Computed values

Formula  Symmetry  Case  Theory  Remark  Result
Mg₄In₂N  I4₁/amd  -  r²SCAN+rVV10  -  density of states within about 0.4 eV of the Fermi level 0.156 states/eV per atom
CrPd₂O₆  C2/m  atomically thin sheet, 3 layers thick  N12  -  largest spin moment on one atom 1.963 μB
Mg₁₅AgSi₈  Cm  -  r²SCAN+rVV10  -  density of states within about 0.4 eV of the Fermi level 0.217 states/eV per atom
ZrPdNiSn  F4̄3m  Ta_Zr, site fraction 1/8  SOGGA  doubtful: it includes the strain energy of another functional's geometry  substitution energy 1.45 eV
TiMoSeTe₃  C2/m  atomically thin sheet, 1-layer slab  DFT-LDA  -  density of states within about 0.2 eV of the Fermi level 0.698 states/eV per atom
Rh₄PtGa₅  P4/mmm  -  MACE-MPA-0 (machine-learned potential)  -  energy of formation -0.66 eV per atom
PdCu₄Zn₅  P4/mmm  -  GGA-PBEsol  -  lowest optical phonon at the zone centre (negative if imaginary) 68.67 cm⁻¹
AuAgIn  P3m1  neutral V_Au (site 2 of 4), 48-site supercell  DFT-LDA  doubtful  density of states within about 0.4 eV of the Fermi level 0.287 states/eV per atom
HfFeIr₂Co₂Ga₂  P4̄m2  -  r²SCAN  -  density of states within about 0.4 eV of the Fermi level 0.457 states/eV per atom; spin polarisation near the Fermi level 4.42 %; largest spin moment on one atom 3.047 μB
Al₅Ge  Cmmm  neutral Ge_Al (site 1 of 3), 36-site supercell  r²SCAN  -  density of states within about 0.4 eV of the Fermi level 0.373 states/eV per atom
Ti3NbN4  Pm-3m  Zr substituting for Ti, 1 in 12  AM05  doubtful: it includes the strain energy of another functional's geometry  substitution energy 0.29 eV
Ta₈W  I4/mmm  neutral Nᵢ, in the tungsten-rich limit, using a cell of 27 atoms  GGA-PBEsol  -  defect formation energy -2.66 eV
Zr₂NbIn  P4/mmm  -  r²SCAN+D3(BJ)  -  energy of formation -0.24 eV per atom
Hf₄InC₂Sb  -  (112̄0)-cut slab, ~8 Å thick, indexed on the ordered crystal's axes, outermost Sb replaced by P  N12  -  work function 3.34 eV
YScO4  Cm  -  r²SCAN-L  -  median energy of the optical transitions 8.224 eV
Nb₂B₃  C2/c  Ga_B (site 1 of 3), site fraction 1/30  HSE12  -  density of states within about 0.4 eV of the Fermi level 0.226 states/eV per atom
Ba₃Au  R3̄m  -  GGA-PBEsol  -  energy of formation -0.33 eV per atom
Mg₂Sc₃Cu  P4/mmm  (110) facet, film thickness 9.2 Å  SevenNet-l3i5 (machine-learned potential)  -  surface energy 0.79 J/m²
Ag3BiTe4  C2/m  neutral Te vacancy (next to 4 Ag and 2 Bi), 24-atom cell, from the pure elements  HSE  doubtful: it includes the strain energy of another functional's geometry  defect formation energy 0.58 eV
antimony(III) sulfide  -  neutral S_Sb (site 2 of 2) in a sheet, in the sulfur-rich limit, using a cell of 30 atoms  GGA-PBEsol  doubtful  defect formation energy 1.50 eV
Ni₃Bi₂Se₂  C2/m  neutral V_Bi (site 1 of 2), 28-atom simulation cell, with respect to the elemental phases  r²SCAN  -  defect formation energy 0.79 eV
GeSiCSn  Pmm2  (100) surface, 9.0 Å film  HSE  -  work function 4.65 eV
HfZr2S3Te3  P1  -  DFT-LDA  -  density of states within about 0.2 eV of the Fermi level 0.162 states/eV per atom
CsRbCd₂P₂  P3̄m1  neutral Cd_P, 24-site supercell  r²SCAN  -  mean outward shift of the defect site's first shell of neighbours 0.157 Å; largest shift of a host atom 0.157 Å